- reaction HCOOH* → HCO* + OH* on Ru(0001) precovered with 1.9 (EtCp) per nm², A = 1.59 nm²: optB88-vdW//rev-vdW-DF2 (remark: the same calculation in rev-vdW-DF2 missed its lab check on clean surfaces' barriers; any barrier to entering the layer is left out) apparent activation energy relative to the gas-phase reactant -0.62 eV
- the reaction CH3CH(CH3)OH* → CH3CH(CH3)O* + H* on Rh(111) precovered with 9.9 CO per nm², 1.01 nm² cell: RPBE//rev-vdW-DF2 apparent activation energy relative to the gas-phase reactant 2.51 eV, transition-state energy relative to that on the clean surface, both referenced to the gas phase 1.49 eV
- BH3(ads) → BH2(ads) + H(ads) on Mo(110) at a Br precoverage of 6.2 nm⁻², A = 1.12 nm²: RPBE//rev-vdW-DF2 (remark: any barrier to entering the layer is left out) apparent activation energy relative to the gas-phase reactant -1.49 eV
- dissociation of adsorbed SiH3OC(CH3)(CHC(CH3)(O)) into acac* and SiH3* on Ir(111), acac: acetylacetonate: r²SCAN+rVV10//rev-vdW-DF2 (remark: the same calculation in rev-vdW-DF2 missed its lab check; the path may rise further; the barrier may be far too high, as the path may not begin at the reactant's lowest pose; it probably has a faster way to split; only an estimate, as no saddle converged; further bonds break past the saddle) apparent activation energy relative to the gas-phase reactant -1.17 eV